Simulation summary

RPBE//r2SCAN+rVV10 gives the reaction O-WF5* + MeOH → O-WF4(OMe)* + HF (co-reactant's ligand exchange; following O-H* + WF6 → O-WF5* + HF; the grafted W is bonded to one O of the surface) on hydroxylated α-cristobalite SiO2(101) (single silanols, 4.9 OH/nm²) (1.63 nm² supercell) (remark: r2SCAN+rVV10 missed its lab check on barriers) a reaction barrier with respect to the adsorbed initial state of 1.55 eV, a transition-state energy relative to the separated reactants of 1.14 eV and an Ea,rev (from adsorbed products) of 1.23 eV.

RPBE//r2SCAN+rVV10 predicts that the etch step (*Ge)(*GeH)2GeH + HBr(g) → (*GeH)2GeHBr + *GeH (HBr breaking the Ge-Ge back bond) on H-covered Ge(110) with one adatom bound to each topmost Ge (1.36 nm² surface cell) (remark: r2SCAN+rVV10 missed its lab check on barriers) has an activation energy Ea with respect to the adsorbed reactant state of 2.26 eV, a transition-state energy relative to the separated reactants of 2.30 eV, a back-reaction barrier of 2.14 eV and an overall Ea (max. rise from any state to a later state) of 2.30 eV.

r2SCAN+rVV10 gives the etch step (*N)2(*NH)SiH + H2O(g) → (*N)2SiH(OH)···*NH2 (H2O adding across the Si-N back bond (to *NH)) on β-Si3N4(0001) with 6.0 × 10¹⁴ Si-H and 6.0 × 10¹⁴ NH cm⁻² (1.50 nm² surface cell) (remark: this method missed its lab check on barriers) an activation energy Ea with respect to the adsorbed reactant state of 1.55 eV, a transition-state energy relative to the separated reactants of 1.13 eV, a back-reaction barrier of 0.61 eV and an overall Ea (max. rise from any state to a later state) of 1.55 eV.

RPBE//r2SCAN+rVV10 predicts that the etch step CH3Cl(g) → CH3 (on 1 Ge) + Cl (on 1 Si) (CH3Cl breaking its C-Cl bond) on bare Si0.5Ge0.5(100) in the p(2×2) buckled-dimer reconstruction (1.22 nm² surface cell) (remark: not checked against measurements; one random arrangement of the alloy) has an activation energy Ea with respect to the adsorbed reactant state of 0.25 eV, a transition-state energy relative to the separated reactants of 0.36 eV, a back-reaction barrier of 2.33 eV and an overall Ea (max. rise from any state to a later state) of 0.36 eV.

RPBE//r2SCAN+rVV10 gives the etch step *HfCl + HCl(g) → *HfCl-Cl + H (on 1 O), where Cl is shared with Hf (HCl splitting its H-Cl bond; once the site has reacted with 1 HCl) on bare monoclinic HfO2(001) (1.06 nm² cell) (remark: not checked against measurements; the surface is metastable, as it has a lower form) an energy barrier from the adsorbed state of 0.28 eV, a transition-state energy relative to the separated reactants of 0.46 eV, a transition-state energy relative to the final state, ETS − EFS of 0.62 eV and an effective barrier, defined as the largest rise from any state to a later state of 0.46 eV.

rev-vdW-DF2 on r2SCAN+rVV10 geometries predicts that the reaction Na-O + H2 → Na-H + H-O of one molecule with one Na-O bond in Na2Si2O5 with an amorphous structure (for cleavage of one typical Na–O bond of length 2.24 Å, Na center bound to 5 O, departing O bound to 1 Si and 3 Na, angles at O of 86°, 116° and 120° to the bond) (remark: barely checked against measurements; a learned potential made the glass; other bonds change too; probably about 0.2 eV too low, to judge by coupled cluster on molecules; the search is unsure in glasses with a metal; the attacked bond doesn't fully break) has a ΔE‡ relative to the molecule's lowest minimum beside the bond of 1.00 eV.

r2SCAN on r2SCAN+rVV10 geometries predicts that the reaction Se-Se + HF → Se-F + H-Se of one molecule with one Se-Se bond in amorphous As2Se3 (at the bond with the lowest transition state found) (remark: barely checked against measurements; a learned potential made the glass; probably about 0.2 eV too low, to judge by coupled cluster on molecules; the attacked bond doesn't fully break; a higher saddle may lie on the way) has a ΔE‡ relative to the molecule's lowest minimum beside the bond of 1.93 eV.

RPBE//r2SCAN+rVV10 predicts that the etch step Cl2(g) → Cl (on a further Si and a further Si) + Cl (on the site's own Si), with the surface's Si-Si parted (the first reaction of Cl2 near the Si-Si back bond of (*Si)2SiF2; once the site has reacted with 1 F2) on Si(100)-(2×1), with one F on each dimer atom (1.18 nm² cell) (remark: r2SCAN+rVV10 missed its lab check on barriers; a lower path may exist; another bond may react more easily) has an activation energy Ea with respect to the adsorbed reactant state of 0.71 eV, a transition-state energy relative to the separated reactants of 0.92 eV, a back-reaction barrier of 1.18 eV and an overall Ea (max. rise from any state to a later state) of 0.92 eV.